{"formula": "alpha-Ga₂O₃", "case": "O-site Cl (Cl_O), defect charge +1, conc. 1E20 cm-3, temp. 300 K, relaxation-time approx., w/o free-carrier scattering", "xc": "HSE06 (partly with r2SCAN force constants) + T-matrix and Boltzmann transport", "remark": "the same calculation in r2SCAN missed its lab check on dopants that give free carriers; the defect's scattering is probably a little low", "vibrational frequency below which modes carry 50% of the phonon heat flux [THz]": 2.5, "cutoff phonon mean free path for 50% accumulation of κ_lat [nm]": 58}
{"formula": "Co monomer on Mo(110) with a quarter of the first-layer atoms replaced by Mn", "xc": "transition-state theory on PBEsol", "remark": "not checked against measurements; a lower route may have been missed; the added element's arrangement is assumed", "per-path rate constant for hopping in the lowest-barrier direction at 25 °C [s⁻¹]": 55, "per-path rate constant for hopping in the lowest-barrier direction at 100 °C [s⁻¹]": 7700, "per-path rate constant for hopping in the lowest-barrier direction at 250 °C [s⁻¹]": 2.1e+06, "per-path rate constant for hopping in the lowest-barrier direction at 400 °C [s⁻¹]": 4.8e+07}